Calculated properties

| formula | case | functional | remark | result |
|---|---|---|---|---|
| am-HfO2 with a surface OH concentration of 6.7 per nm² | B atom (bonded to 3 F, and to O of the surface) of intact adsorbed BF3, coverage 0.84 per nm² | r2SCAN+rVV10 | one small patch, and a learned potential made the glass; a bond of the surface opens | d_min(B–F) 1.38 angstrom; distance from B to its farthest bonded F neighbor 1.49 angstrom; d(B–O_surf) 1.43 angstrom; perpendicular height above the outermost heavy atom of the adsorbate-free substrate -0.6 angstrom |
| amorphous SiO2 network | reaction Si-O + HF → Si-F + H-O of one molecule with one Si-O bond, at one 1.62 Å bond picked for a low transition state, with the attacked Si bonded to 4 O, and the leaving O to 2 Si at an angle of 128° to the bond | r2SCAN+rVV10 | not checked against measurements; a learned potential made the glass | energy of the molecular precursor state relative to the gas-phase molecule plus the empty glass -0.43 eV |
| isolated neutral Nb–W atom pair | lowest electronic state found, relative to the separate atoms | scalar-relativistic PBE0 | not checked against measurements; lacks spin-orbit coupling, which matters here | interatomic potential at 1.1 Å 127.6 eV; interatomic potential at 1.2 Å 75.25 eV; interatomic potential at 1.3 Å 43.04 eV; interatomic potential at 1.4 Å 23.18 eV; interatomic potential at 1.5 Å 11.14 eV; interatomic potential at 1.6 Å 4.114 eV |
| W(110)/monoclinic HfO2(010)/W(110) with an excess of 5.6 O atoms nm⁻² | O atom (bonded to 2 Hf at 2.02 to 2.05 Å and 1 W at 2.05 Å; 1.9 Å into the monoclinic HfO2(010) from the electrode's outer plane) in a stack | r2SCAN ΔSCF | atoms' shifts narrowly missed their lab check; one small model of the interface; the shift's zero is unsure by a few tenths of an eV | core-level shift (CLS) of O 1s from its mean binding energy in (010)-oriented monoclinic HfO2 between 3 and 5.5 Å from the metal -0.26 eV |
| NiCl2(10-14) | reaction Ni(dmae)2* → Ni vacancy + Ni(dmae)2(g) (dmae = 2-dimethylaminoethoxide) at a top Ni atom (originally bonded to 5 Cl), 1.44 nm² cell | r2SCAN+rVV10 | not checked against measurements; another spin state is close in energy | E_des(etch product) 4.11 eV |
| CHCHO* dissociation into HCO* and CH* on Mo(110) | - | rev-vdW-DF2 | - | r‡(C–C), breaking bond 1.96 angstrom; magnitude of the TS imaginary frequency with the slab atoms held fixed 369 cm^-1; q_Bader(ads) at the TS -1.61 e; ΔZPE‡ (forward) -0.09 eV |
| polar o-Hf0.5Zr0.5O2 co-doped on the cation sublattice with Ga (3.12%) and Ta (3.12%) | stress-free, one quasi-random Hf15Zr15GaTaO64 cell, lowest unconstrained path found for polarization reversal in 32 formula units | DFT (PBEsol) | not checked against measurements | transition-state energy for polarization switching, relative to the initial polar state 38.8 meV per formula unit |
| reaction Ir(C2H4)2(acac)* + H* → Ir(C2H4)2* + Hacac* on Ir(111) | Hacac: acetylacetone (enol), acac: acetylacetonate | r2SCAN+rVV10//rev-vdW-DF2 | this method puts whole depositions too far uphill | reaction energy with each species adsorbed separately -0.48 eV |
| 4H-SiC | complex of substitutional O on the C site and O in an interstitial position, 4H polytype, charge +1, spin 1/2, on the hexagonal site of C, about Cs symmetry, nucleus: C with 4 Si at 1.87 to 1.89 Å, 1.89 Å from the atom with the most spin | r2SCAN on HSE06 geometries | this charge is never the stable one | integrated spin magnetization in the atom's Voronoi volume 0.065 electrons |
| gas-phase reaction Hf(OH)2 → Hf(OH) + OH | - | a collision-limit estimate on ωB97M(2)//PBE0-D3(BJ) | not checked against measurements; spin-orbit coupling is treated only roughly | upper limit of log10 k∞ (k∞ in s⁻¹) at 200 °C -44.6; upper limit of log10 k∞ (k∞ in s⁻¹) at 300 °C -33.8; upper limit of log10 k∞ (k∞ in s⁻¹) at 400 °C -26.2 |
| interstitial oxygen in low-density amorphous InGaZnO4 (4.75 g/cm³) | at a site where it rests at charge 0 as a peroxide ion, with O bonded to Ga at 1.90 Å, Ga at 1.95 Å, and O bonded to Zn at 2.07 Å, In at 2.33 Å, Fermi level at the conduction band minimum, against ½O2 | HSE06 (relaxed in HSE06) | a learned potential made the glass; not checked against measurements, and a related check on crystals missed; one site in one model | defect formation energy, q = 0 1.01 eV; defect formation energy, q = -1 0.08 eV; defect formation energy, q = -2 -1.18 eV |
| reaction Ru(dmbd)(CO)3* → Ru(CO)3* + dmbd* on Ru(10-11) | dmbd: 2,3-dimethylbutadiene | harmonic transition-state theory on r2SCAN+rVV10//rev-vdW-DF2 | the same calculation in rev-vdW-DF2 missed its lab check on barriers; it probably has a faster way to split; only an estimate, as no saddle converged | 200 °C forward rate constant, log10(k/s⁻¹) 8.0; 300 °C forward rate constant, log10(k/s⁻¹) 9.1; 400 °C forward rate constant, log10(k/s⁻¹) 10.0; log10 of the probability of reaction per surface impingement from the gas at 300 °C 0.0 |